Simulation summary

According to CCSD(T)//ωB97X-D3(BJ), gaseous BrCN (name: cyanogen bromide) (remark: not checked against measurements) has an electron affinity E(optimized neutral) − E(optimized anion) of 1.32 eV and a vertical electron detachment energy of the anion of 3.49 eV.

According to r2SCAN-D4//ωB97X-D3(BJ), gaseous CuCl(NCMe) (name: (acetonitrile)chlorocopper) (remark: not checked against measurements) has an electron affinity E(optimized neutral) − E(optimized anion) of 0.54 eV and a vertical electron detachment energy of the anion of 1.45 eV.

According to ωB97M-V//ωB97X-D3(BJ), gaseous ZrCp(NH2) (name: amido(cyclopentadienyl)zirconium) (remark: not checked against measurements; a ground state's spin is unsure) has an electron affinity E(optimized neutral) − E(optimized anion) of 0.39 eV and a vertical electron detachment energy of the anion of 0.40 eV.

According to PBE0-D3(BJ)//ωB97X-D3(BJ), gaseous HfCp2(NH2)2 (name: diamidobis(cyclopentadienyl)hafnium) (remark: not checked against measurements; more diffuse functions might bind the anion more; the ion is at best metastable) has an electron affinity E(optimized neutral) − E(optimized anion) of -0.62 eV and a vertical electron detachment energy of the anion of 0.16 eV.

At the ωB97M-V//ωB97X-D3(BJ) level, gaseous ZrF3(SMe2) (name: (dimethyl sulfide)trifluorozirconium) (remark: not checked against measurements; a ground state's spin is unsure) shows an electron affinity E(optimized neutral) − E(optimized anion) of 0.47 eV.

At the ωB97M-V//ωB97X-D3(BJ) level, gaseous Cu(acac)(N2) (name: (acetylacetonato)(dinitrogen)copper) (remark: not checked against measurements; the ion is at best metastable) shows an electron affinity E(optimized neutral) − E(optimized anion) of -0.21 eV and a vertical electron detachment energy of the anion of 0.40 eV.

At the ωB97M-V//ωB97X-D3(BJ) level, gaseous SnCl2(OCH2CF3) (name: dichloro(2,2,2-trifluoroethoxo)tin) (remark: not checked against measurements) shows an electron affinity E(optimized neutral) − E(optimized anion) of 4.18 eV.

According to CCSD(T)//ωB97X-D3(BJ), gaseous SiHClBrI (name: bromochloroiodosilane) (remark: not checked against measurements) has an electron affinity E(optimized neutral) − E(optimized anion) of 1.05 eV and a vertical electron detachment energy of the anion of 2.56 eV.

According to CCSD(T)//ωB97X-D3(BJ), gaseous GeH3(SiH3) (name: (silyl)germane) (remark: not checked against measurements; the ion is at best metastable) has an electron affinity E(optimized neutral) − E(optimized anion) of -0.47 eV and a vertical electron detachment energy of the anion of 0.84 eV.

At the ωB97M-V//ωB97X-D3(BJ) level, gaseous BF3 (name: boron trifluoride) (remark: not checked against measurements; the ion is at best metastable) shows an electron affinity E(optimized neutral) − E(optimized anion) of -0.58 eV and a vertical electron detachment energy of the anion of 0.88 eV.

At the PBE0-D3(BJ)//ωB97X-D3(BJ) level, gaseous NHiPr (name: isopropylaminyl radical) (remark: this method's mean absolute error is over its lab check's limit) shows an electron affinity E(optimized neutral) − E(optimized anion) of 0.59 eV.

At the B2GP-PLYP-D3(BJ)//ωB97X-D3(BJ) level, gaseous BMe(NH2) (name: amido(methyl)boron) (remark: not checked against measurements; more diffuse functions might bind the anion more) shows an electron affinity E(optimized neutral) − E(optimized anion) of -0.07 eV and a vertical electron detachment energy of the anion of 0.12 eV.

At the ωB97M-V//ωB97X-D3(BJ) level, gaseous TeOF3 (name: trifluorooxotellurium) shows an electron affinity E(optimized neutral) − E(optimized anion) of 4.66 eV.

At the ωB97M-V//ωB97X-D3(BJ) level, gaseous Ta(NEt)H2 (name: (ethylimido)dihydridotantalum) (remark: not checked against measurements; a ground state's spin is unsure) shows an electron affinity E(optimized neutral) − E(optimized anion) of 0.82 eV.

According to r2SCAN-D4//ωB97X-D3(BJ), gaseous SiF3(OCH2CF3) (name: trifluoro(2,2,2-trifluoroethoxy)silane) (remark: not checked against measurements; the ion is at best metastable) has an electron affinity E(optimized neutral) − E(optimized anion) of -0.07 eV and a vertical electron detachment energy of the anion of 2.53 eV.

At the ωB97M-V//ωB97X-D3(BJ) level, gaseous P(NCO)2 (name: bis(isocyanato)phosphorus) (remark: not checked against measurements) shows an electron affinity E(optimized neutral) − E(optimized anion) of 1.71 eV.

According to ωB97M-V//ωB97X-D3(BJ), gaseous Li(O2CH) (name: (formato)lithium) (remark: not checked against measurements; more diffuse functions might bind the anion more) has an electron affinity E(optimized neutral) − E(optimized anion) of 0.04 eV and a vertical electron detachment energy of the anion of 0.05 eV.

At the ωB97M-V//ωB97X-D3(BJ) level, gaseous CH3CHFCH2 (remark: not checked against measurements) shows an adiabatic electron affinity for forming the anion as weakly bound fragments of 1.77 eV.

At the ωB97M-V//ωB97X-D3(BJ) level, gaseous SbH(SMe) (name: hydrido(methanethiolato)antimony) (remark: not checked against measurements) shows an electron affinity E(optimized neutral) − E(optimized anion) of 1.49 eV.

According to r2SCAN-D4//ωB97X-D3(BJ), gaseous Zr(NHMe)4 (name: tetrakis(methylamido)zirconium) (remark: not checked against measurements; more diffuse functions might bind the anion more; the ion is at best metastable) has an electron affinity E(optimized neutral) − E(optimized anion) of -0.39 eV and a vertical electron detachment energy of the anion of 0.29 eV.

According to ωB97M-V//ωB97X-D3(BJ), gaseous Co(N2) (name: (dinitrogen)cobalt) (remark: not checked against measurements; a ground state's spin is unsure; spin-contaminated) has an electron affinity E(optimized neutral) − E(optimized anion) of 0.56 eV.

According to CCSD(T)//ωB97X-D3(BJ), gaseous CoMe (name: methylcobalt) (remark: not checked against measurements; spin-contaminated; a ground state's spin is unsure) has an electron affinity E(optimized neutral) − E(optimized anion) of 0.66 eV.

At the PBE0-D3(BJ)//ωB97X-D3(BJ) level, gaseous Fe(CO)3(PH3) (name: tricarbonyl(phosphine)iron) (remark: not checked against measurements; the double hybrid and the other functionals disagree; a ground state's spin is unsure) shows an electron affinity E(optimized neutral) − E(optimized anion) of 1.57 eV.

According to ωB97M-V//ωB97X-D3(BJ), gaseous YClI (name: chloroiodoyttrium) (remark: not checked against measurements) has an electron affinity E(optimized neutral) − E(optimized anion) of 1.72 eV.

According to r2SCAN-D4//ωB97X-D3(BJ), gaseous ZnEt(tBu) (name: (tert-butyl)(ethyl)zinc) (remark: not checked against measurements; the ion is at best metastable) has an electron affinity E(optimized neutral) − E(optimized anion) of -0.21 eV and a vertical electron detachment energy of the anion of 0.43 eV.

According to ωB97M-V//ωB97X-D3(BJ), gaseous MgMe(NH2) (name: amido(methyl)magnesium) (remark: not checked against measurements; the ion is at best metastable) has an electron affinity E(optimized neutral) − E(optimized anion) of -0.01 eV and a vertical electron detachment energy of the anion of 0.44 eV.

According to ωB97M-V//ωB97X-D3(BJ), gaseous GeMe3Cl (name: chlorotrimethylgermane) (remark: not checked against measurements; the ion is at best metastable; a dipole-bound anion wouldn't show in this basis) has an adiabatic electron affinity for forming the anion as weakly bound fragments of -0.42 eV.

At the PBE0-D3(BJ)//ωB97X-D3(BJ) level, gaseous NiI (name: nickel monoiodide) (remark: not checked against measurements; the double hybrid and the other functionals disagree; a ground state's spin is unsure) shows an electron affinity E(optimized neutral) − E(optimized anion) of 1.44 eV.

According to B2GP-PLYP-D3(BJ)//ωB97X-D3(BJ), gaseous AlMe2(iBu) (name: isobutyldimethylaluminium) (remark: not checked against measurements; the ion is at best metastable) has an electron affinity E(optimized neutral) − E(optimized anion) of -0.07 eV and a vertical electron detachment energy of the anion of 0.65 eV.

At the B2GP-PLYP-D3(BJ)//ωB97X-D3(BJ) level, gaseous Co(MeCp)(CO) (name: carbonyl(methylcyclopentadienyl)cobalt) (remark: not checked against measurements; spin-contaminated) shows an electron affinity E(optimized neutral) − E(optimized anion) of 0.36 eV.

At the CCSD(T)//ωB97X-D3(BJ) level, gaseous MoH(CO) (name: carbonylhydridomolybdenum) (remark: not checked against measurements; a ground state's spin is unsure) shows an electron affinity E(optimized neutral) − E(optimized anion) of 1.07 eV and a vertical electron detachment energy of the anion of 1.38 eV.

According to CCSD(T)//ωB97X-D3(BJ), gaseous ReCl3 (name: rhenium trichloride) (remark: not checked against measurements; a ground state's spin is unsure; the ion may have a lower form) has an electron affinity E(optimized neutral) − E(optimized anion) of 2.54 eV and a vertical electron detachment energy of the anion of 3.09 eV.